Computed values

Cd₂AuAg [Fm-3m], structure optimized with r2SCAN; HSE06 hybrid DFT (remark: the lattice has imaginary phonons at 295 K in one or more functionals); average Fermi velocity 16.8 ×10⁵ m/s